| crystal | space group | case | functional | remark | result |
|---|---|---|---|---|---|
| Hf1 O2 | Pca21, #29 | defect pair of Mg incorporated on the Hf sublattice and an O-site vacancy, charge +1, spin 1/2, on the O site with 3 Hf at a mean 2.10 Å, about C1 symmetry, nucleus: O with 3 Hf at 2.09 to 2.12 Å, 2.62 Å from the atom with the most spin | r2SCAN on HSE06 geometries | this charge is never the stable one; the electron may be partly the host's own; in a test radical the isotropic part was over 25% off the all-electron value | isotropic ¹⁷O hyperfine constant A_iso -7.00 MHz; ¹⁷O anisotropic HFCC A_aniso (A∥ = A_iso + 2A_aniso) -6.85 MHz |
| alpha-Al2O3 | R-3c | C on Al's site next to Ca on Al's site, charge +1, spin 1/2, about C1 symmetry, nucleus: O with 3 Al at 1.78 to 1.94 Å, 2.2 Å from the atom with the most spin | r2SCAN on HSE06 geometries | a lower, rearranged state exists; in a test radical the isotropic part was over 25% off the all-electron value | isotropic ¹⁷O hyperfine constant A_iso -74.0 MHz; ¹⁷O anisotropic HFCC A_aniso (A∥ = A_iso + 2A_aniso) -42.3 MHz |
| monoclinic ZrO2 | P21/c | Hf on Zr's site next to interstitial O, charge +1, spin 1/2, about C1 symmetry, nucleus: O with 1 O at 1.37 Å, 2 Zr at 2.19 to 2.30 Å and 1 Hf at 2.36 Å, 1.37 Å from the atom with the most spin | DD-PBE0 on HSE06 geometries | this charge is never the stable one | isotropic ¹⁷O hyperfine constant A_iso -17.5 MHz; ¹⁷O anisotropic HFCC A_aniso (A∥ = A_iso + 2A_aniso) -32.7 MHz; oxygen-17 quadrupole coupling constant (QCC) -15.4 MHz; spin-up minus spin-down electron count in the atom's Voronoi cell 0.164 electrons |
| Hf1 O4 Zr1 | Pc, #7 | defect pair of Sr incorporated on the Hf sublattice and Ti incorporated on the Hf sublattice, polar orthorhombic phase, Hf and Zr in alternate (001) planes, charge -1, spin 1/2, about C1 symmetry, nucleus: O with 1 O at 2.07 Å, 1 Hf at 2.08 Å, 1 Zr at 2.10 Å and 1 Sr at 2.33 Å, with the most spin | DD-PBE0 on HSE06 geometries | this charge is never the stable one | isotropic ¹⁷O hyperfine constant A_iso -52.1 MHz; ¹⁷O anisotropic HFCC A_aniso (A∥ = A_iso + 2A_aniso) -93.7 MHz; oxygen-17 quadrupole coupling constant (QCC) -9.61 MHz; spin-up minus spin-down electron count in the atom's Voronoi cell 0.579 electrons |
| beta-Ga2O3 | C2/m | Mg on Ga's site next to interstitial Ga, charge +1, spin 1/2, on the Ga site with 6 O at a mean 2.00 Å, about C1 symmetry, nucleus: O with 2 Ga at 1.82 Å and 1 Mg at 2.05 Å, 2.92 Å from the atom with the most spin | PBEsol on HSE06 geometries | this charge is never the stable one | isotropic ¹⁷O hyperfine constant A_iso -67.9 MHz; ¹⁷O anisotropic HFCC A_aniso (A∥ = A_iso + 2A_aniso) -12.1 MHz; oxygen-17 quadrupole coupling constant (QCC) 4.60 MHz; spin-up minus spin-down electron count in the atom's Voronoi cell 0.083 electrons |
| rock-salt MgO | - | defect pair of Na incorporated on the Mg sublattice and a Mg-site vacancy, charge 0, spin 3/2, about Cs symmetry, nucleus: O with 6 Mg at 2.07 to 2.14 Å, 5.83 Å from the atom with the most spin | HSE06 | - | isotropic ¹⁷O hyperfine constant A_iso -0.84 MHz; ¹⁷O anisotropic HFCC A_aniso (A∥ = A_iso + 2A_aniso) -1.97 MHz; oxygen-17 quadrupole coupling constant (QCC) -0.78 MHz; quadrupole asymmetry parameter 0.55; spin-up minus spin-down electron count in the atom's Voronoi cell 0.032 electrons; Ns↑ − Ns↓ in the atom's PAW sphere 0.001 electrons |